According to HSE, neutral V(Ba) in BaGd2O4 (Fd-3m) (28-atom supercell, referenced to the pure elements) (remark: doubtful: it includes the strain energy of another functional's geometry) has an E_f of 9.38 eV.
According to DFT-LDA, a neutral Sc vacancy in Sc2TiPt9 (P4/mmm) (24-atom cell) has a density of states N(E) averaged over approximately EF ± 0.4 eV of 0.703 states/eV per atom.
According to MS-B86bl, the (0001) surface plane of Cu2Ni (P-3m1) (18.4 Å thin film) has a computed energy gap of 0.00 eV.
According to HSE, neutral Y(i) in As4Ru6Y (P-6m2) (calculated in a cell of 33 atoms) has a density of states N(E) averaged over approximately EF ± 0.4 eV of 0.316 states/eV per atom.
At the r²SCAN level, CaCuFTe (P4/nmm) (remark: doubtful) shows a mh* (harmonic average over directions) of 0.536 mₑ.
According to HSE, a neutral H interstitial in Au5Ag (Amm2) (36-atom cell, Ag-rich) (remark: doubtful: it includes the strain energy of another functional's geometry) has an E_f of 0.75 eV.
According to HSEsol, Cu3Pd4Sn2 (C2/m) has a volume of 14.6 Å³/atom.
According to r²SCAN, neutral V(H) in H2O5SZn (C2/c) (36-atom supercell, referenced to the pure elements) has an E_f of 3.20 eV.
According to r2SCAN+SOC, MgSc2Sn (P4/mmm) has a density of states N(E) averaged over approximately EF ± 0.4 eV of 0.908 states/eV per atom.
According to N12, As substituting for Po (6-fold site) in RaPo3 (P4/mbm) (1 in 24) has a computed widest band gap in the vicinity of the Fermi level of 0.360 eV and a computed electronic gap between occupied and empty levels of 0.000 eV.
According to HSE, Sb(S) in CdHg2S4Zn (I-42m) (substitution level 1/16) (remark: doubtful) has a net magnetic moment of the simulation cell (spin only) of 1 μB.
At the r²SCAN level, the (100) surface of Ga8Al3 (C2/m) (12.8 Å film) shows a work function φ of 4.42 eV.
At the SevenNet-l3i5 (machine-learned potential) level, neutral V(O) in BaMgO2 (P3_121) (36-atom supercell, referenced to the pure elements) shows an E_f of 5.75 eV.
At the rMS-RPBEl level, the (110) surface of MgPdAuZn (F-43m) (11.1 Å film) shows a work function φ of 4.22 eV.
According to GAM, Mg(Mn) (site 1 of 2) in CoFeMn2N4 (I-4) (substitution level 1/8) has a density of states N(E) averaged over approximately EF ± 0.4 eV of 0.716 states/eV per atom.
According to r²SCAN, the (11-20) surface plane of Al2Ga3P3Sb2 (R3m) (8.1 Å thin film) has a surface energy per unit area of 0.61 J m⁻².
At the r²SCAN level, MoPd6Zn (P4/mmm) shows a lattice parameter along the a axis of 3.887 Å and a c-axis length of 7.775 Å.
According to r2SCAN+rVV10, the (110) surface plane of Al4CrRu5 (P4/mmm) (6.3 Å thin film) (remark: doubtful) has a work function φ of 4.85 eV.
At the r²SCAN level, Au2BaGeTe4 (I222) shows a volume of 34.2 Å³/atom.
At the GGA-PBEsol level, the (100) surface plane of ClCsO2 (Cmcm) (9.7 Å thin film) shows an ionization potential of 4.73 eV.
According to MACE-MPA-0 (machine-learned potential), Au3In2NiPd3 (Cm) has an arithmetic mean of the Voigt and Reuss shear moduli of 31.81 GPa, a VRH Young's modulus of 87.87 GPa, a maximum phonon frequency at Γ (simulation cell) of 152.9 cm^-1, an alloy formation enthalpy from the C2/m parent compounds Pd4Au3In2 and Ni4Au3In2 of 12.73 meV atom⁻¹, a polycrystalline Poisson's ratio ν (Hill average) of 0.381 and an aggregate compressional wave velocity VP of 3.549 km s⁻¹.
According to HSE, neutral V(H) in AsH2MnO5 (C2/c) (36-atom supercell, referenced to the pure elements) (remark: not the ground state; doubtful: it includes the strain energy of another functional's geometry) has an E_f of 2.46 eV.
According to r²SCAN, Sr substituting for Ca in CaSc2Pt3 (P4/mmm) (1 in 4) has a lattice parameter along the a axis of 3.308 Å, a c-axis length of 10.45 Å, a mean distance between the dopant and its 14 nearest neighbours of 3.268 Å and a volumetric strain based on volume per atom of 1.463 %.
At the GGA-PBEsol level, the (111) surface of CrIr3 (Pm-3m) (6.5 Å film) (remark: doubtful) shows a surface energy per unit area of 2.84 J m⁻².